Formula; Space group; Functional; Result
Au4Pd3Sc2; C2/m; r2SCAN; DOS at EF with SOC 0.45 per eV per atom
Zn8IrRh2; Immm; r2SCAN; "DOS at EF with SOC 0.24 per eV per atom; SOC-corrected cohesive energy 2.92 eV per atom"
PtRhFeNb; Pmmm; r2SCAN; "DOS at EF with SOC 0.34 per eV per atom; SOC-corrected cohesive energy 5.82 eV per atom"
NiHf2B2; Cmmm; r2SCAN; "DOS at EF with SOC 0.42 per eV per atom; SOC-corrected cohesive energy 6.55 eV per atom"
Au4AgMn; P4/mmm; r2SCAN; DOS at EF with SOC 0.33 per eV per atom
Mg2Pd3Hg; Cmmm; r2SCAN; DOS at EF with SOC 0.24 per eV per atom
BiSnAg6; P-6m2; r2SCAN; DOS at EF with SOC 0.28 per eV per atom
AuLa8Ge5; I-4; r2SCAN; DOS at EF with SOC 0.62 per eV per atom
GaZn2Ir4Hf; P4/mmm; r2SCAN; DOS at EF with SOC 0.17 per eV per atom
SnLa4SbS2; P2/m; r2SCAN+rVV10; DOS at EF with SOC 0.34 per eV per atom
Ir5NbHf6; Cmmm; r2SCAN; "DOS at EF with SOC 0.53 per eV per atom; SOC-corrected cohesive energy 7.07 eV per atom"
OsZrGe; P-62m; r2SCAN; DOS at EF with SOC 0.46 per eV per atom
Y2AgAu2; P4/mbm; r2SCAN; DOS at EF with SOC 0.61 per eV per atom
PaCr2Se6; C2/m; r2SCAN+rVV10; DOS at EF with SOC 0.33 per eV per atom
Ir3Rh2Y; P6/mmm; r2SCAN; "DOS at EF with SOC 1.05 per eV per atom; SOC-corrected cohesive energy 6.02 eV per atom"
Pt4Na3Ge4; I-43m; r2SCAN; DOS at EF with SOC 0.28 per eV per atom
Au2Co2Zr5; Cmce; r2SCAN; DOS at EF with SOC 0.86 per eV per atom
AuCoY3; C2/m; r2SCAN; DOS at EF with SOC 0.92 per eV per atom
IrMg2Sc3; Cmmm; r2SCAN; "DOS at EF with SOC 0.59 per eV per atom; SOC-corrected cohesive energy 4.08 eV per atom"
CrMo6W2; P-3m1; r2SCAN; DOS at EF with SOC 0.51 per eV per atom
Ga2Yb; P6/mmm; r2SCAN; DOS at EF with SOC 1.27 per eV per atom
GaIr2Mn4Si; P-4m2; r2SCAN; DOS at EF with SOC 0.22 per eV per atom
CePa4O10; I4/mmm; r2SCAN; DOS at EF with SOC 0.82 per eV per atom
Zn2PtIr; P4/mmm; r2SCAN; "DOS at EF with SOC 0.26 per eV per atom; SOC-corrected cohesive energy 4.01 eV per atom"
NbZr4Te4; I4/m; r2SCAN; DOS at EF with SOC 0.47 per eV per atom
Hf2Sc3YN6; C2/m; r2SCAN; "DOS at EF with SOC 0.18 per eV per atom; SOC-corrected cohesive energy 6.82 eV per atom"
NbPt12Al3; P4/mmm; r2SCAN; "DOS at EF with SOC 0.43 per eV per atom; SOC-corrected cohesive energy 5.64 eV per atom"
Ti5Si2Bi; I4/mcm; r2SCAN; DOS at EF with SOC 0.84 per eV per atom
Pt4YLa3; P-1; r2SCAN; "DOS at EF with SOC 0.69 per eV per atom; SOC-corrected cohesive energy 5.77 eV per atom"
CePd2Sn4; Cmcm; r2SCAN; DOS at EF with SOC 0.42 per eV per atom
InTi2HfN; P4/mmm; r2SCAN; DOS at EF with SOC 0.49 per eV per atom
BiInAu3; P2_1/m; r2SCAN; DOS at EF with SOC 0.36 per eV per atom